Formula & Space group & Functional & Remark & Result \\
\hline
LaIrGe2Sn & I4mm & PET-OMat-S (machine-learned potential) & - & G_VRH 34.11 GPa; isotropic Young's modulus in the Voigt–Reuss–Hill (VRH) scheme 91.14 GPa; elastic constant C11 154.5 GPa; elastic constant C12 66.39 GPa; elastic constant C13 61.79 GPa; elastic constant C33 145.7 GPa \\
triclinic In2LuAlSe2S4 & P1 & HSE06 hybrid DFT & doubtful: it includes the strain energy of another functional's geometry & mixing energy relative to In2LuAlS6 and In2LuAlSe6 in the R3 structure 8.297 meV atom⁻¹ \\
triclinic Ga6AsP3Sb2 & P1 & DFT (PBEsol) & without LO-TO splitting & highest-frequency Γ mode without LO–TO splitting 359 cm⁻¹ \\
orthorhombic Y2ScInN4 & Pmmm & vdW-DF3-opt1 & doubtful: it includes the strain energy of another functional's geometry & E_form -1.48 eV per atom \\